Simulation summary

H-covered Ge(001)-2×1, reaction SiH3CH3(g) + H* → SiH2CH3* + H2(g) (exchange with a surface group; the two bonds swap partners) at a surface Ge atom, 2.56 nm² cell by transition-state theory on HSE06-D3(BJ)//r2SCAN+rVV10 (remark: not checked against measurements) => log10 of the rate of crossing the barrier in s⁻¹ (from the gas at 1 Torr, per free site, 300 °C) -14.5, log10 of the rate of crossing the barrier in s⁻¹ (from the gas at 1 Torr, per free site, 400 °C) -12.0, log10 of the rate of crossing the barrier in s⁻¹ (from the gas at 1 Torr, per free site, 500 °C) -10.0, log10 of the rate constant of crossing the barrier in s⁻¹ (from the adsorbed state, 300 °C) -7.1, log10 of the rate constant of crossing the barrier in s⁻¹ (from the adsorbed state, 400 °C) -4.1, log10 of the rate constant of crossing the barrier in s⁻¹ (from the adsorbed state, 500 °C) -1.9
β-Ga2O3 [No. 12], vacancy–N defect pair (V_O–N_O), first O site 4-coordinate by Ga, mean 2.01 Å, second O site 4-coordinate by Ga, mean 2.01 Å, spin-only moments 1 μB (charge +2) and 0 μB (charge +1), charge +2 in a higher-lying local minimum by DFT-r2SCAN (remark: the host also self-traps holes; such energies were too low in their lab check) => vertical photoionization energy (hole release from charge +2) 1.71 eV
hexagonal GaN, Ca–B defect pair (Ca_Ga–B_Ga), charge 0, spin 1/2, about Cs symmetry, nucleus: Ca with 4 N at 2.22 to 2.29 Å, part of the defect, 3.14 Å from the atom with the most spin by DD-PBE0 on HSE06 geometries (remark: the isotropic part lacks core polarization) => isotropic ⁴³Ca hyperfine coupling a 0.06 MHz, axial ⁴³Ca hyperfine coupling b (A∥ = a + 2b) -0.21 MHz
adsorbate-free hexagonal La2O3(0001), F atom (in C4F3; bonded to C; F-C 1.36 Å; one of 2 alike) of reacted hexafluorobutadiene (split into 3 × F (on La) and C4F3 (on La and O)), areal coverage of 0.83 per square nanometer by PBEsol ΔSCF on r2SCAN+rVV10 geometries (remark: its lab check passed, but had no case like this; other products may be lower; a little less sure, as it converged slowly) => core-level F 1s binding energy (from the vacuum level of the adsorbate-free surface, calibrated to one measured line) 691.41 eV
RhSi [No. 62], I at an interstitial site (I_i), host Si forced off its site and replaced there by I, exposed to 1 bar HI + 1 bar H2, compound formation suppressed by DFT-r2SCAN (remark: not checked against measurements; the lowest interstitial has a host atom off its site, which may take a high barrier to reach; the small cell strains the interstitial, raising its energy) => log10 of the solubility in I atoms per host atom (100 °C) -87.7, log10 of the solubility in I atoms per host atom (400 °C) -51.0, log10 of the solubility in I atoms per host atom (800 °C) -33.9
C [Fd-3m], B on C's site next to B on C's site, charge -1, spin 1/2, about D3d symmetry, nucleus: C with 4 C at 1.53 to 1.55 Å, 2.44 Å from the atom with the most spin, mean of 6 alike by DD-PBE0 on HSE06 geometries => isotropic ¹³C hyperfine coupling a 18.2 MHz, axial ¹³C hyperfine coupling b (A∥ = a + 2b) 3.90 MHz, net spin on the atom (in its Voronoi cell) 0.028 electrons
Nb6/Ta(110), unreacted with the surface by r2SCAN+rVV10 (remark: this method missed its lab check) => energy of the heaped or upright form less the flat-lying form 0.71 eV
non-crystalline In–Ga–Zn oxide with [In]:[Ga]:[Zn] = 4:1:1, O atom (bonded to 3 In and 1 Zn; 2.81 Å from the defect) at an O vacancy (charge +2; the missing O was bonded to 2 In and 1 Ga; nearest metals Ga at 2.2 Å, In at 2.3 Å, In at 2.4 Å, Zn at 3.0 Å and In at 3.0 Å) by HSE06 on r2SCAN geometries (remark: such values missed their lab check; a learned potential made the glass; includes a lasting rearrangement of the glass) => quadrupole coupling C_Q of ¹⁷O -2.28 MHz
reaction Cu(P(CH3)3)(Cp)* → Cu(P(CH3)3)* + (Cp)* on Al-terminated θ-CuAl2(001) precovered with 6.0 C2H5 per nm², in-plane cell area 1.83 nm² by rev-vdW-DF2 (remark: this method missed its lab check on clean surfaces' barriers; the saddle has no imaginary mode on a rigid slab; the surface itself rearranges; the layer rearranges into a higher form than its reference, and a lower one may exist; the search may have missed a lower arrangement of the layer; getting through the layer probably has a higher barrier; it binds differently on the clean surface) => energy of the transition state less that on the clean surface, both relative to the gas 3.25 eV
zircon-type ZrSiO4, P replacing O (P_O) by DFT-r2SCAN => distance from the P atom to its nearest neighbour, O (charge +1) 1.74 Å, displacement of the P atom from the lattice site (charge +1) 0.75 Å, distance from the P atom to its nearest neighbour, Si (charge 0) 2.05 Å, displacement of the P atom from the lattice site (charge 0) 0.34 Å, distance from the P atom to its nearest neighbour, Si (charge -1) 2.00 Å, displacement of the P atom from the lattice site (charge -1) 0.49 Å
amorphous In-Ga oxide (In:Ga = 1:5), O atom (bonded to 2 In and 1 Ga; 2.59 Å from the defect) at an O vacancy with two H 3.9 and 4.1 Å away (charge 0; as two H on metals; the missing O was bonded to 3 Ga; the metals nearest to the vacant site are Ga at 2.1 Å, Ga at 2.1 Å, Ga at 2.8 Å, Ga at 2.9 Å and Ga at 2.9 Å) by DFT-r2SCAN (remark: such values missed their lab check; a learned potential made the glass; includes a lasting rearrangement of the glass) => quadrupole coupling C_Q of ¹⁷O 5.06 MHz, field-gradient asymmetry η 0.14
amorphous In-Ga oxide (In:Ga = 2:1), O atom (bonded to 2 In and 1 Ga at 1.80 to 2.20 Å), defect-free, quenched sample 4 by LAK on r2SCAN geometries (remark: such values missed their lab check; a learned potential made the glass) => quadrupole coupling C_Q of ¹⁷O 3.98 MHz
α-cristobalite SiO2(101) surface with a single-silanol density of 4.9 nm⁻², reaction O-Ni(iPr-amd)* + N2H4 → O-Ni(NHNH2)* + HiPr-amd (co-reactant's ligand exchange; following O-H* + Ni(iPr-amd)2 → O-Ni(iPr-amd)* + HiPr-amd; the grafted Ni is bonded to one O and one OH of the surface; iPr-amd = N,N'-diisopropylacetamidinato), A = 1.63 nm² per surface cell by transition-state theory on ωB97M-V//r2SCAN+rVV10 (remark: r2SCAN+rVV10 missed its lab check on barriers; a higher saddle may lie on the way; a spin crossing wasn't calculated; the products lie above the transition state; the reference surface isn't in its lowest form; the reference surface relaxed to a lower form; the surface rearranged as it relaxed) => log10 of the rate of crossing the barrier in s⁻¹ (from the gas at 1 Torr, per free site, 200 °C) 0.7, log10 of the rate of crossing the barrier in s⁻¹ (from the gas at 1 Torr, per free site, 300 °C) 0.8, log10 of the rate of crossing the barrier in s⁻¹ (from the gas at 1 Torr, per free site, 400 °C) 0.9, log10 of the rate constant of crossing the barrier in s⁻¹ (from the adsorbed state, 100 °C) -0.9, log10 of the rate constant of crossing the barrier in s⁻¹ (from the adsorbed state, 200 °C) 2.0, log10 of the rate constant of crossing the barrier in s⁻¹ (from the adsorbed state, 300 °C) 3.9
(2×1)-reconstructed silicon (100) surface with one bromine atom bonded to each dimer atom, one impact of a neutral 35 eV Ar atom, incident normally, aim point 0.1 Å from the uppermost atom, Br, path passing Br 2.1 Å above the top at 0.10 Å and Si at the top at 0.70 Å, slab at 0 K, depth is distance below the host's highest atom, negative above it by r2SCAN molecular dynamics (remark: one trajectory, not a mean) => kinetic energy of the slab (at 39 fs) 24.34 eV, kinetic energy of the slab (at 51.3 fs) 23.75 eV, kinetic energy of the slab (at 93.2 fs) 14.95 eV, kinetic energy of the slab (at 680.1 fs) 7.88 eV
C-type Y2O3, Si–Ge defect pair (Si_Y–Ge_Y), charge 0, C1 symmetry, local vibrational mode: the 3rd highest of 4, mainly a stretch of O-Si by DFT-r2SCAN => share of the mode's kinetic energy (on an O 1.69 Å from the defect's Si) 0.56, share of the mode's kinetic energy (on the defect's Si) 0.34, angle of the motion from a ⟨111⟩ direction (for the defect's Si) 13 degrees
an O vacancy with added F near the interface of Al2O3 on GaN(0001), 1.1 Å into the amorphous Al2O3 from interface 1, the Ga face, (0001), of GaN against Al2O3 by DFT-r2SCAN (remark: one site in one model; includes a wider rearrangement of the stack; not checked against measurements) => binding energy (positive if bound) relative to interstitial F 5.2 Å into the amorphous Al2O3 (Fermi level at the CBM of GaN) 0.65 eV